RPBE on rescaled rev-vdW-DF2 geometries gives Ni substituting for one Al atom at a depth of 5.7 Å in Al-terminated NiAl(100) (remark: the same calculation in rev-vdW-DF2 missed its lab check on pure metals; the clean slab may be magnetic) a substitution energy (Ni taken from ferromagnetic solid Ni, Al returned to solid Al) of 1.04 eV.
r2SCAN+rVV10 on rescaled rev-vdW-DF2 geometries predicts that H substituted for one Si atom 0.3 Å below the Si-terminated C49-TiSi₂(021) surface (axes a < c < b, H sits at the side of the vacancy, whose formation is included) (remark: the same calculation in rev-vdW-DF2 missed its lab check on pure metals; the real surface would probably be partly covered by its own adatoms) has a substitution energy (H taken from gaseous ½ H2, Si returned to solid Si) of 0.35 eV and a segregation energy (from the like site 5.1 Å deep, negative if this site is favored) of -1.53 eV.
BEEF-vdW on rescaled rev-vdW-DF2 geometries predicts that Ru in place of one Ta atom 3.3 Å below the N-terminated ε-TaN(10-11) surface (remark: the same calculation in rev-vdW-DF2 missed its lab check on pure metals) has a substitution energy (Ru taken from solid Ru, Ta returned to solid Ta) of 2.88 eV.
r2SCAN+rVV10 on rescaled rev-vdW-DF2 geometries gives one hydrogen atom incorporated on the silicon sublattice of TiSi at 5.0 Å below the Si/Ti-terminated (210) face (axes b < c < a, H sits at the side of the vacancy, whose formation is included) (remark: the same calculation in rev-vdW-DF2 missed its lab check on pure metals) a substitution energy (H taken from gaseous ½ H2, Si returned to solid Si) of 1.94 eV.
BEEF-vdW on rescaled rev-vdW-DF2 geometries gives Pd_Ru in Ru(101̄0) (site depth 4.6 Å) (remark: the same calculation in rev-vdW-DF2 missed its lab check on pure metals) a substitution energy (Pd taken from solid Pd, Ru returned to solid Ru) of 0.52 eV.
rev-vdW-DF2 gives substitutional Br at the Mo site 4.6 Å below the Si-terminated (101̄1) surface of hexagonal MoSi₂ (Br moves off-site on relaxation) (remark: this method missed its lab check on pure metals; a host atom moved far off its site) a substitution energy (Br taken from gaseous HBr minus ½ H2, Mo returned to solid Mo) of 5.83 eV.
r2SCAN+rVV10 on rescaled rev-vdW-DF2 geometries predicts that Zr in place of one Co atom 1.9 Å below the Co/Si-terminated CoSi2(110) surface (Zr relaxes off the site) (remark: the same calculation in rev-vdW-DF2 missed its lab check on pure metals; a host atom moved far off its site) has a substitution energy (Zr taken from solid Zr, Co returned to ferromagnetic solid Co) of 0.77 eV and a segregation energy (from the like site 3.8 Å deep, negative if this site is favored) of -1.27 eV.